DFT results

La3Si2C2 (I4/mmm)
functional: r2SCAN
volume: 21.7 Å³ per atom

Sr2TeSe2 (I4/mmm)
functional: PBEsol
volume: 29.7 Å³ per atom